{"formula": "a-In-Sn-Ge-O (cation ratio In:Sn:Ge = 56:37:7)", "xc": "r²SCAN+rVV10", "remark": "a learned potential made the glass", "cv (harmonic, 100 K) [kJ/(kg K)]": 0.162, "cv (harmonic, 150 K) [kJ/(kg K)]": 0.238, "cv (harmonic, 200 K) [kJ/(kg K)]": 0.296, "cv (harmonic, 250 K) [kJ/(kg K)]": 0.340, "cv (harmonic, 300 K) [kJ/(kg K)]": 0.371, "cv (harmonic, 400 K) [kJ/(kg K)]": 0.411}